With r2SCAN, we obtain for Ge substituting for Ga at the (110) antiphase boundary in GaP in F-43m, cubic (with an in-plane translation away from the ideal structure, q = +1) a Bader charge on Ge at the site closest to the fault plane of 0.46 e, a shortest interatomic distance from Ge at the site adjacent to the fault plane (closest site) of 2.344 Å, a Q_Bader(Ge), far from the fault of 0.77 e and a Ge nearest-neighbour distance far from the fault plane of 2.345 Å. With r2SCAN on r2SCAN+rVV10 geometries, we obtain for a surface Ge atom (bonded to H, Si and Ge, and to Al of the adsorbate; 0.2 Å above the adsorbate-free surface's top heavy atom) beside reacted AlMe3 (split into C2H6Al (on Ge) and CH3 (on Si)) on Si0.5Ge0.5(100)-(2×1), with one H on each dimer atom (coverage 0.82 per nm²) (remark: one random arrangement of the alloy; other products may be lower) a Ge Bader charge (ground state) of -0.25 e and a net Bader charge of the core-ionized germanium atom, core-hole charge included of -0.50 e. With r2SCAN on r2SCAN+rVV10 geometries, we obtain for a surface Ge atom (bonded to 3 Ge, and to In of the adsorbate; 0.3 Å below the adsorbate-free surface's top heavy atom) beside reacted InMe3 (split into C2H6In (on Ge) and CH3 (on Ge)) on pristine p(2×2)-reconstructed Ge(100) with buckled dimers (coverage = 0.78/nm2) (remark: other products may be lower) a Ge Bader charge (ground state) of -0.15 e and a net Bader charge of the core-ionized germanium atom, core-hole charge included of -0.46 e. With r2SCAN, we obtain for a nitrogen–nitrogen defect pair (N_O–N_O) in rutile GeO2 in P4_2/mnm, tetragonal (charge +2, atom: Ge with 4 O at 1.72 to 1.97 Å and 1 N at 1.82 Å, 1.8 Å from the defect) a net Bader charge on Ge in the ground state of 2.47 e and a change in Ge Bader charge relative to the perfect crystal of -0.11 e. Calculations on a Ge atom (bonded to 2 H, and to O of the surface) of intact adsorbed GeH2 on hydroxyl-covered (0001) face of alpha-Al2O3 bearing 15.3 bridged OH groups per square nanometre (coverage = 0.73/nm2) with r2SCAN on r2SCAN+rVV10 geometries yield a Ge Bader charge (ground state) of 0.78 e, a net Bader charge of the core-ionized germanium atom, core-hole charge included of 1.10 e and an adsorbate's uptake of Bader electrons in response to core ionisation (overstates the charge transfer) of 0.28. Calculations on interstitial Ge in amorphous InGaZnO4 (charge state q = +4, arithmetic mean over cells) with r2SCAN (remark: a learned potential made the glass) yield a Bader charge of Ge at the start of migration of 2.50 e, a M_tot at the migration IS of 0 μ_B, a Ge nearest-neighbor distance before migration of 1.75 Å and an initial-state strain energy of the glass matrix for migration of 8.06 eV. Calculations on substitutional Ge on the Si site at the (4,2) single Shockley stacking fault on the (0001) plane in SiC in P6_3mc, hexagonal (6H polytype, Zhdanov notation read towards the Si face, charge state 0) with r2SCAN yield a Bader charge on Ge at the site closest to the fault plane of 1.55 e, a shortest interatomic distance from Ge at the site adjacent to the fault plane (closest site) of 1.953 Å, a Q_Bader(Ge), far from the fault of 1.54 e, a Ge nearest-neighbour distance far from the fault plane of 1.955 Å and a ΔV_rel at a site remote from the fault plane of 3.0 Å3. Calculations on Ge_As at the (111) intrinsic stacking fault in GaAs in F-43m, cubic (in the q = -1 charge state) with r2SCAN (VASP) yield a Bader charge on Ge at the site closest to the fault plane of -0.4 e, a minimum Ge–Ga separation for the site nearest the fault plane of 2.400 Å, an off-center displacement of Ge at the site closest to the fault plane of 0.00 Å, a Q_Bader(Ge), far from the fault of -0.4 e, a d_min(Ge–Ga) far from the fault of 2.396 Å and an off-center displacement of Ge far from the fault of 0.00 Å. Calculations on a phosphorus–germanium defect pair (P_Si–Ge_Si) in beta-Si3N4 in P6_3/m, hexagonal (charge +1, atom: Ge with 4 N at 1.81 to 1.88 Å, part of the defect) with r2SCAN yield a net Bader charge on Ge in the ground state of 2.19 e. With r2SCAN, we obtain for Ge_Re at the (0001) I2 stacking fault in Re in P6_3/mmc, hexagonal a Bader charge on Ge at the site closest to the fault plane of -0.08 e, a shortest interatomic distance from Ge at the site adjacent to the fault plane (closest site) of 2.783 Å, a Q_Bader(Ge), far from the fault of -0.15 e, a Ge nearest-neighbour distance far from the fault plane of 2.759 Å and a ΔV_rel at a site remote from the fault plane of -0.1 Å3.